Within a hydrogen-like model (on r2SCAN's band mass), chlorine at an interstitial site (Cl_i) in PdGe64 [R-3m] (remark: a hydrogen-like estimate) is found to have a defect's donor level, below the conduction-band bottom of 0.00 eV and a defect's deepest level, from the nearer band edge of 0.00 eV.

A ruthenium atom occupying a silver lattice site (Ru_Ag) in Ag2HgSiTe4 [I-42m] was studied in r2SCAN+rVV10, against HSE06's band edges, where its defect's donor level, below the conduction-band bottom equals 0.27 eV, its defect's deepest level, from the nearer band edge equals 0.27 eV, its peak of the defect's emission equals 0.27 eV and its defect's classical barrier to capture equals 0.13 eV.

A nitrogen atom occupying an oxygen lattice site (N_O) in SrO3 [Aea2] was studied in r2SCAN, against HSE06's band edges, where its defect's donor level, below the conduction-band bottom equals 3.32 eV, its defect's acceptor level, above the valence-band top equals 3.09 eV and its defect's deepest level, from the nearer band edge equals 1.39 eV.

A platinum atom occupying a silver lattice site (Pt_Ag) in Ag2CdSiS4 [I-42m] was studied in r2SCAN, against HSE06's band edges, where its defect's donor level, below the conduction-band bottom equals 1.36 eV, its defect's acceptor level, above the valence-band top equals 1.33 eV, its defect's deepest level, from the nearer band edge equals 0.77 eV, its peak of the defect's emission equals 0.78 eV and its defect's classical barrier to capture equals 0.27 eV.